{"formula": "AgSnGaF6", "sg": "P312, No. 149", "xc": "RPA@r2SCAN", "formation energy [eV/atom]": -2.21}
{"formula": "In2AlN3", "sg": "I-4m2", "xc": "evGW0@PBEsol", "computed smallest direct gap [eV]": 1.211}
{"formula": "YCoBN", "sg": "P4/nmm, No. 129", "xc": "GGA-PBEsol", "phonon-limited resistivity at 300 K [μΩ cm]": 13.5}
{"formula": "Mg2CdIr9", "sg": "Imm2, No. 44", "xc": "HSE12", "volume [Å³/atom]": 14.4}
{"formula": "SrPbHg2O2S2", "sg": "P3m1, No. 156", "xc": "HSE", "computed smallest direct gap [eV]": 2.103}
{"formula": "Ga3AlPBi3", "sg": "Pmm2, No. 25", "xc": "r²SCAN", "lowest optical phonon at the zone centre (negative if imaginary) [cm⁻¹]": 33.36}
{"formula": "HfTiBS", "sg": "R3m", "xc": "r²SCAN", "density [g/cm³]": 7.654, "mean distance to the nearest neighbour [Å]": 2.354, "lattice constant a [Å]": 3.366, "lattice constant c [Å]": 17.86, "mean distance from the B site to its 6 nearest neighbours [Å]": 2.303}
{"formula": "ZnPt2Si2", "sg": "C2/m, No. 12", "xc": "r2SCAN+rVV10", "formation energy [eV/atom]": -0.52}
{"formula": "HfMoGe", "sg": "Pnma, No. 62", "case": "+1.5% [010] uniaxial strain", "xc": "SevenNet-l3i5 (machine-learned potential)", "volume [Å³/atom]": 17.4}
{"formula": "Sn3S2Se", "sg": "Immm, No. 71", "case": "lattice fixed to that of Pb3S2Se", "xc": "optB88-vdW", "computed band gap [eV]": 0.00}
{"formula": "InSiCN", "sg": "P3m1, No. 156", "xc": "HSE", "computed smallest direct gap [eV]": 2.724, "hole mass (harmonic mean over directions) [m_e]": 0.558}
{"formula": "Rb3PSe4", "sg": "I-43m, No. 217", "xc": "HSE", "density [g/cm³]": 3.495, "mean distance to the nearest neighbour [Å]": 2.660, "lattice constant a [Å]": 8.307, "mean distance from the P site to its 4 nearest neighbours [Å]": 2.218}